DFT results

cesium lead manganese fluoride (Cs2PbMnF6) in Fm-3m by r2SCANh => magnetic moment 0.00 Bohr magnetons per atom
lanthanum zinc bromide (La3ZnBr3) in Pm-3m by DFT-r2SCAN => bulk modulus K 45 GPa
Sc-Pd-Cu-Ga compound ScPdCuGa in P4/nmm by the learned potential PET-MAD, at its own relaxed structure and not DFT's => mean atomic volume of the MLFF-optimized structure 15.75 Å³ per atom, MLIP formation energy (MLIP-relaxed structures) -0.489 eV per atom, MLIP energy above competing phases (MLIP-relaxed structures) 194 meV per atom
barium niobium oxide (Ba2Nb5O9) in P4/mmm by DFT-r2SCAN => bulk modulus K 194 GPa